Calculated properties

Within a mean-field microkinetic model on RPBE//rev-vdW-DF2 (worse than guessing on published processes), thermal ALD of TiSi2 on Si/Ti-terminated C54-TiSi2(131) (axes a < b < c) from Ti(N(CH3)2)2Cl2, then Si2H6 (doses: 10 Pa for 2 s then 100 Pa for 10 s, with 5 s purges) (remark: this model missed its lab check; growth from the precursor alone may be false; the model has no sink for the precursor's carbon, so any that stays limits growth; saturation is unsure, as dense layers rebuild the surface; no growth of TiSi2, with solid SiC favoured; that may be false, as this functional puts deposition too far uphill) is found to have a net Si loading per cycle at T = 100 °C of 0.00 atoms/nm² and a net Ti loading per cycle at T = 100 °C of 0.00 atoms/nm².